DFT results

HTaO3 (space group R-3c, no. 167) / vdW-DF2 / cell volume per atom: 9.5 Å^3/atom